DFT results

- SrHf15O31 (space group P1): r2SCAN+SOC spin splitting of the valence band 3 meV, energy separation of the spin-split conduction bands 0.00 meV
- potassium sodium tin bromide K3Na3SnBr8 (space group R-3m): r2SCAN+SOC spin splitting of the valence band 0.00 meV, spin-splitting parameter α of the valence band 0.00 eV Å, energy separation of the spin-split conduction bands 0.00 meV, spin-splitting coefficient α for conduction electrons 0.00 eV Å
- C4H20N18O2 (space group P-1): r2SCAN+SOC spin splitting of the valence band 0.00 meV, spin-splitting parameter α of the valence band 0.00 eV Å, energy separation of the spin-split conduction bands 0.00 meV, spin-splitting coefficient α for conduction electrons 0.00 eV Å
- Cu1 S2 Se1 Sn1 Y1 (space group Cmcm): r2SCAN+SOC spin splitting of the valence band 0.00 meV, spin-splitting parameter α of the valence band 0.00 eV Å, energy separation of the spin-split conduction bands 0.00 meV, spin-splitting coefficient α for conduction electrons 0.00 eV Å
- sodium indium zirconium sulfide Na2In2ZrS6 (space group C2/m): r2SCAN+SOC spin splitting of the valence band 0.00 meV, spin-splitting parameter α of the valence band 0.00 eV Å, energy separation of the spin-split conduction bands 0.00 meV, spin-splitting coefficient α for conduction electrons 0.00 eV Å
- MgAuF5 (space group P-1): r2SCAN+SOC spin splitting of the valence band 0.00 meV, spin-splitting parameter α of the valence band 0.00 eV Å, energy separation of the spin-split conduction bands 0.00 meV, spin-splitting coefficient α for conduction electrons 0.00 eV Å
- Rb3 Sb1 Se4 (space group Pnma): r2SCAN+SOC spin splitting of the valence band 0.00 meV, spin-splitting parameter α of the valence band 0.00 eV Å, energy separation of the spin-split conduction bands 0.00 meV, spin-splitting coefficient α for conduction electrons 0.00 eV Å
- magnesium zirconium titanium nitride Mg2ZrTiN4 (space group P2/m): r2SCAN+SOC spin splitting of the valence band 0.00 meV, spin-splitting parameter α of the valence band 0.00 eV Å, energy separation of the spin-split conduction bands 0.00 meV, spin-splitting coefficient α for conduction electrons 0.00 eV Å
- Ag3In2GaSe6 (space group C2): r2SCAN+SOC spin splitting of the valence band 13 meV, spin-splitting parameter α of the valence band 0.31 eV Å, energy separation of the spin-split conduction bands 0.00 meV, spin-splitting coefficient α for conduction electrons 0.11 eV Å
- thallium gallium iodide TlGa3I4 (space group Cmmm): r2SCAN+SOC spin splitting of the valence band 0.00 meV, spin-splitting parameter α of the valence band 0.00 eV Å, energy separation of the spin-split conduction bands 0.00 meV, spin-splitting coefficient α for conduction electrons 0.00 eV Å
- Fr1 Li1 Po2 Zn1 (space group I-4m2): r2SCAN+SOC spin splitting of the valence band 5 meV, spin-splitting parameter α of the valence band 0.51 eV Å, energy separation of the spin-split conduction bands 1 meV, spin-splitting coefficient α for conduction electrons 0.22 eV Å
- Ag(NH3)CN (space group Pbcm): r2SCAN+SOC spin splitting of the valence band 0.00 meV, spin-splitting parameter α of the valence band 0.00 eV Å, energy separation of the spin-split conduction bands 0.00 meV, spin-splitting coefficient α for conduction electrons 0.00 eV Å
- Ba1 F1 Sc1 Se2 (space group P4/mmm): r2SCAN+SOC spin splitting of the valence band 0.00 meV, spin-splitting parameter α of the valence band 0.00 eV Å, energy separation of the spin-split conduction bands 0.00 meV, spin-splitting coefficient α for conduction electrons 0.00 eV Å
- barium silver silicide Ba2AgSi3 (space group Fddd): r2SCAN+SOC spin splitting of the valence band 0.00 meV, spin-splitting parameter α of the valence band 0.00 eV Å, energy separation of the spin-split conduction bands 0.00 meV, spin-splitting coefficient α for conduction electrons 0.00 eV Å
- As1 Nb1 O6 Sr1 (space group P312): r2SCAN+SOC spin splitting of the valence band 11 meV, energy separation of the spin-split conduction bands 0.00 meV
- rubidium gold hydride RbAuH (space group Cmmm): r2SCAN+SOC spin splitting of the valence band 0.00 meV, spin-splitting parameter α of the valence band 0.00 eV Å, energy separation of the spin-split conduction bands 0.00 meV, spin-splitting coefficient α for conduction electrons 0.00 eV Å
- CaSnSe3 (space group R-3): r2SCAN+SOC spin splitting of the valence band 0.00 meV, spin-splitting parameter α of the valence band 0.00 eV Å, energy separation of the spin-split conduction bands 0.00 meV, spin-splitting coefficient α for conduction electrons 0.00 eV Å
- C13H9NOS (space group P21): r2SCAN+SOC spin splitting of the valence band 0.00 meV, energy separation of the spin-split conduction bands 0.00 meV
- H2 Rb2 Se1 Te1 (space group Pm): r2SCAN+SOC spin splitting of the valence band 0.00 meV, energy separation of the spin-split conduction bands 6 meV, spin-splitting coefficient α for conduction electrons 0.22 eV Å
- C3H5N9O3 (space group P21): r2SCAN+SOC spin splitting of the valence band 2 meV, energy separation of the spin-split conduction bands 1 meV
- NaAlMo2O8 (space group P-3m1): r2SCAN+SOC spin splitting of the valence band 0.00 meV, spin-splitting parameter α of the valence band 0.00 eV Å, energy separation of the spin-split conduction bands 0.00 meV, spin-splitting coefficient α for conduction electrons 0.00 eV Å
- RbNaMgP2O7 (space group Cmc21): r2SCAN+SOC spin splitting of the valence band 0.00 meV, energy separation of the spin-split conduction bands 0.00 meV
- rhenium oxide Re2O7 (space group P212121): r2SCAN+SOC spin splitting of the valence band 0.00 meV, energy separation of the spin-split conduction bands 7 meV
- Cd1 H1 K2 S4 Sb1 (space group P-1): r2SCAN+SOC spin splitting of the valence band 0.00 meV, spin-splitting parameter α of the valence band 0.00 eV Å, energy separation of the spin-split conduction bands 0.00 meV, spin-splitting coefficient α for conduction electrons 0.00 eV Å
- C22H10N8PtS8 (space group P-1): r2SCAN+SOC spin splitting of the valence band 0.00 meV, spin-splitting parameter α of the valence band 0.00 eV Å, energy separation of the spin-split conduction bands 0.00 meV, spin-splitting coefficient α for conduction electrons 0.00 eV Å
- Na2Pb3CeSe6 (space group C2/m): r2SCAN+SOC spin splitting of the valence band 0.00 meV, spin-splitting parameter α of the valence band 0.00 eV Å, energy separation of the spin-split conduction bands 0.00 meV, spin-splitting coefficient α for conduction electrons 0.00 eV Å
- C14H11N3O2S (space group P-1): r2SCAN+SOC spin splitting of the valence band 0.00 meV, spin-splitting parameter α of the valence band 0.00 eV Å, energy separation of the spin-split conduction bands 0.00 meV, spin-splitting coefficient α for conduction electrons 0.00 eV Å
- rubidium sodium protactinium sulfide Rb2NaPaS4 (space group P2/m): r2SCAN+SOC spin splitting of the valence band 0.00 meV, spin-splitting parameter α of the valence band 0.00 eV Å, energy separation of the spin-split conduction bands 0.00 meV, spin-splitting coefficient α for conduction electrons 0.00 eV Å
- cesium potassium thallium bromide Cs2K3TlBr6 (space group C2/m): r2SCAN+SOC spin splitting of the valence band 0.00 meV, spin-splitting parameter α of the valence band 0.00 eV Å, energy separation of the spin-split conduction bands 0.00 meV, spin-splitting coefficient α for conduction electrons 0.00 eV Å
- lithium lead yttrium selenide LiPb2YSe4 (space group P2/m): r2SCAN+SOC spin splitting of the valence band 0.00 meV, spin-splitting parameter α of the valence band 0.00 eV Å, energy separation of the spin-split conduction bands 0.00 meV, spin-splitting coefficient α for conduction electrons 0.00 eV Å
- magnesium bismuth bromide Mg2BiBr (space group Cmcm): r2SCAN+SOC spin splitting of the valence band 0.00 meV, spin-splitting parameter α of the valence band 0.00 eV Å, energy separation of the spin-split conduction bands 0.00 meV, spin-splitting coefficient α for conduction electrons 0.00 eV Å
- cesium indium sulfide CsIn5S8 (space group C2/m): r2SCAN+SOC spin splitting of the valence band 0.00 meV, spin-splitting parameter α of the valence band 0.00 eV Å, energy separation of the spin-split conduction bands 0.00 meV, spin-splitting coefficient α for conduction electrons 0.00 eV Å